Calculated properties

Formula	System	Functional	Remark	⁶⁷Zn quadrupole coupling C_Q (eQV_zz/h) [MHz]
amorphous In-Zn-O with In:Zn = 1:5	Zn atom (bonded to 4 O; 3.69 Å from the defect) (the higher in coupling of 2 such) at an O vacancy holding one H (charge -1; as H on metal; the missing O was bonded to 2 In and 2 Zn; nearest metals Zn at 1.8 Å, Zn at 2.0 Å, In at 2.3 Å, In at 2.7 Å and Zn at 3.4 Å)	LAK on r²SCAN geometries	such values missed their lab check; a learned potential made the glass; it may ionize in a larger cell; metals trap two of the electrons, and in HSE06 such forms are almost never as stable as charge +1	25.0
amorphous In-Zn-O with In:Zn = 1:1	Zn atom (bonded to 3 O and 1 H; to 4 O without the defect; 1.65 Å from the defect) at interstitial H (charge -1; as H on metal; nearest metals Zn at 1.6 Å, Zn at 1.7 Å, In at 3.3 Å, Zn at 3.5 Å and In at 3.6 Å)	HSE06 on r²SCAN geometries	such values missed their lab check; a learned potential made the glass; usually not the lowest form at this charge	-19.1
amorphous Ga-Zn-O with Ga:Zn = 2:1	Zn atom (bonded to 4 O; 3.25 Å from the defect) at interstitial H (charge -1; as a hydroxyl; nearest metals Zn at 2.4 Å, Ga at 2.4 Å, Ga at 2.4 Å, Zn at 2.5 Å and Ga at 2.6 Å)	HSE06 on r²SCAN geometries	such values missed their lab check; a learned potential made the glass; metals trap two of the electrons; includes a lasting rearrangement of the glass	-28.3
amorphous Ga-Zn-O with Ga:Zn = 1:2	Zn atom (bonded to 4 O; 3.36 Å from the defect) at an O vacancy (charge +2; the missing O was bonded to 2 Ga and 2 Zn; nearest metals Zn at 2.1 Å, Ga at 2.2 Å, Ga at 2.5 Å, Zn at 2.6 Å and Zn at 3.1 Å)	LAK on r²SCAN geometries	such values missed their lab check; a learned potential made the glass; includes a lasting rearrangement of the glass	33.6